BiCuNpO6 (space group P-31c); r2SCAN; NN Cu–O separation: 2.01 angstrom; NN Np–O separation: 2.06 angstrom; NN Bi–O separation: 2.35 angstrom
Ni2ZnIn2 (space group Immm); r2SCAN; imaginary part of the interband dielectric function at 3 eV: 19; imaginary part of the interband dielectric function at 5 eV: 7.4
CaMnGeO4 (space group Pnma, #62); r2SCAN+U; valence-band separation Ev1 − Ev2 within the VBM spin channel: 0.00 eV
Ti2VPt (space group P4/mmm, #123); r2SCAN; net magnetic moment μ: 0.00 μB/atom
CsVO2(SO4) (space group Pbcm, #57); r2SCAN + spin-orbit coupling; r2SCAN+SOC band gap: 2.11 eV
SbSiTe3 (space group R-3, #148); r2SCAN+rVV10; density-of-states mass of conduction electrons: 0.17 m_e; CB effective density of states at 300 K: 1.8e+18 per cm³; CB1–CB2 separation: 0.46 eV; effective mass of a hole (m*h): 0.58 m_e; density of states effective mass of holes: 1.5 m_e; NV (300 K): 4.5e+19 per cm³
LiUNbO6 (space group P21/c); r2SCAN; density-of-states mass of conduction electrons: 4.0 m_e; CB effective density of states at 300 K: 2e+20 per cm³; CB1–CB2 separation: 0.00 eV; effective mass of a hole (m*h): 7.4 m_e; density of states effective mass of holes: 8.6 m_e; NV (300 K): 6.3e+20 per cm³
Ba2MgAu2 (space group Ibam, #72); r2SCAN; intensity reflection coefficient at 450 nm: 52 %; intensity reflection coefficient at 550 nm: 64 %; intensity reflection coefficient at 633 nm: 63 %; intensity reflection coefficient at 650 nm: 61 %
NiRh5Pt6 (space group Immm, #71); r2SCAN + spin-orbit coupling; magnetic anisotropy constant K: 2.61 MJ/m³; magnetic anisotropy energy (MAE): 0.47 meV per magnetic atom; anisotropy field: 16 T; magnetic hardness parameter √(K/(μ₀M_s²)): 4.40; BH_max limit: 34 kJ/m³; spin-only magnetisation: 0.41 T
NiScInTe3 (space group Cmcm, #63); r2SCAN+rVV10; Fermi-level density of states: 0.45 per eV per atom
YPt8 (space group I4/mmm, #139); r2SCAN; perceptual lightness L*: 83; CIE a*: 2; colour coordinate b*: 7; C*ab: 7
C18H12Cl3OP (space group P-1, #2); r2SCAN+rVV10; E above hull: 201 meV/atom; cohesive energy (E_coh): 5.16 eV atom⁻¹; ρ_calc: 1.59 g/cm³
CsK3Cd2Sn2 (space group Pm); r2SCAN; average QTAIM atomic volume of Cs: 43.2 Å³; average QTAIM atomic volume of K: 27.2 Å³; average QTAIM atomic volume of Cd: 40.2 Å³; average QTAIM atomic volume of Sn: 58.5 Å³
CaAu2Al5 (space group Immm, #71); r2SCAN; compression modulus: 93 GPa
CaGaO(BO3) (space group Ccc2, #37); r2SCAN; compression modulus: 88 GPa
NiP3 (space group Im-3, #204); r2SCAN; Re(ε) at 633 nm: 17; imaginary permittivity ε″ at 633 nm: 14
DyErGeCl2 (space group P3m1, #156); r2SCAN+rVV10; hole eff. mass (ab plane): 0.65 m_e; mh* along c: 17 m_e
Fe3Al (space group Immm); r2SCAN; site-projected magnetic moment of Al: -0.14 μB
C15H12Br2N2 (space group P-1, #2); r2SCAN+rVV10; 4p orbital population per Br atom (occupied states): 5.0; occupied Br 4p band center relative to the valence band maximum: -2.89 eV
HoNiGa2 (space group Cmcm, #63); r2SCAN; NN Ni–Ga separation: 2.47 angstrom; NN Ho–Ni separation: 2.81 angstrom
PrNdNb2O8 (space group I-4); r2SCAN; formation energy per atom: -3.39 eV atom⁻¹
Ca2TaVO6 (space group P-1, #2); r2SCAN+U; E above hull: 14 meV/atom; ρ_calc: 5.79 g/cm³; heat of formation with spin-orbit effects included: -3.226 eV atom⁻¹
CsNaAgAs (space group P21/m, #11); r2SCAN+rVV10 shifted to the HSE06 gap; refractive index at 589 nm in a direction 36° from the a axis: 2.84; refractive index along the b axis at 589 nm: 3.48; refractive index at 589 nm at 44° to the c axis: 3.36
ordered LaSb0.25P0.75 (space group Pmmm, #47); r2SCAN+rVV10; worst-axis ρ0λ: 556 ×10⁻¹⁶ Ω m²
ordered Rb1.5Na0.5CoCl4 (space group P-3m1, #164); r2SCAN+U+rVV10; average volume per atom: 28.6 A^3/atom
Rb2NaRh3F12 (space group R-3m, #166); r2SCAN; NN Rh–F separation: 1.96 angstrom; NN Na–F separation: 2.25 angstrom; NN Rb–F separation: 2.90 angstrom
SrAg8Zn4 (space group I4/mmm); r2SCAN; imaginary part of the interband dielectric function at 0.5 eV: 105; imaginary part of the interband dielectric function at 0.75 eV: 56; imaginary part of the interband dielectric function at 1 eV: 31; imaginary part of the interband dielectric function at 1.25 eV: 30; imaginary part of the interband dielectric function at 1.5 eV: 20; imaginary part of the interband dielectric function at 2 eV: 10
NdOs4P12 (space group Im-3); r2SCAN; modulus of rigidity (G): 120 GPa; Young's modulus (Y): 297 GPa; Poisson ratio (ν): 0.24; ρ_calc: 7.98 g/cm³; bulk modulus: 188 GPa; universal elastic anisotropy (AU): 0.00
Cu3Mo2O8(OH)2 (space group P-1); r2SCAN; electron effective mass at 16° from the b axis: 4.5 m_e; effective electron mass at 19° to the a direction: 7.7 m_e; electron effective mass me* at 19° from the (001) normal: 12 m_e
KLiSnF4 (space group P21/m, #11); r2SCAN shifted to the HSE06 gap; E_onset (direct absorption, α = 1/μm): 4.22 eV; calculated offset of the absorption onset above the band gap: 0.29 eV; E_onset (direct absorption, α = 10/μm): 4.26 eV; α at 589 nm (direct transitions only): 0.00 per μm; photovoltaic efficiency limit of a 0.5 μm film from direct optical transitions: 0.0 %
Na5NiO2S (space group P4/mmm, #123); r2SCAN; me* along c: 38 m_e
Ca2MgSn3Te6 (space group C2/m, #12); r2SCAN+rVV10; energy separation ΔE to the next valence band: 0.88 eV